With DFT-PBEsol, we obtain for Hg3SeTe2 (space group I-4m2) (+2.4% shear strain between [100] and [001]) a calculated band gap of 0.0 eV. With rev-vdW-DF2, we obtain for PS₂ (space group #12) a mean atomic volume of 21 Å^3/atom. With DFT (r2SCAN), we obtain for RuCu3Al3 (space group R3m) (+2% uniaxial strain along [11-20], other dimensions held) a N(E) within ~0.2 eV of E_F of 0.512 states/eV per atom, an elastic strain energy of 2.980 meV/atom and a uniaxial tensile stress (negative in compression) of 3.650 GPa. Calculations on FeScBC (space group #129) with MS2 yield a N(E) within ~0.2 eV of E_F of 0.351 states/eV per atom, a spin polarization near E_F of -32.61 % and a largest local magnetic moment (spin contribution) of 1.804 μ_B. With DFT (r2SCAN), we obtain for rutile vanadium(IV) oxide (space group #136) a lattice constant a of 4.544 Å, a c-axis length of 2.837 Å, a ρ of 4.702 g cm⁻³, an average nearest-neighbor distance of 1.913 Å, a min. O–1NN distance of 1.913 Å and a maximum first-shell O–neighbour separation r_max of 1.929 Å. Experimentally, it has a = 4.555, c = 2.851 Å (rutile) and a density of 4.65 g/cm³ (tetragonal, theoretical density). With MS-B86bl, we obtain for InAg₂SbSe₄ (space group #67) (remark: doubtful: it includes the strain energy of another functional's geometry) a heat of formation of -0.2 eV atom⁻¹. With r2SCAN+D3(BJ), we obtain for C₂₀H₂₀F₆O₄PS₁₂ (space group #2) (1 GPa) a frequency of the lowest Γ-point optical mode (negative values denote imaginary frequencies) of 38.81 cm⁻¹. With PET-OMat-S (machine-learned potential), we obtain for MgAg₂SiTe₄ (space group #82) a frequency of the lowest Γ-point optical mode (negative values denote imaginary frequencies) of 28.66 cm⁻¹.